DFT results

We ran DFT (PBEsol) on NaS (sodium disulfide) (Cmce) and found that its density is 2.084 g/cm³, its mean distance to the nearest neighbour is 2.466 Å, its lattice constant a is 7.663 Å, its lattice constant b is 7.808 Å, its lattice constant c is 5.865 Å and its mean distance from the S site to its first shell of neighbours is 2.145 Å. In experiments on NaS (α, Na2O2 type, P-62m), the density is 2.01 g/cm³.
We ran DFT (r2SCAN) on TiMo3W2PtIr (Pm) and found that its density is 14.64 g/cm³, its mean distance to the nearest neighbour is 2.536 Å, its lattice constant a is 4.986 Å, its lattice constant b is 4.963 Å, its lattice constant c is 5.001 Å and its β of the conventional cell is 90.02 °.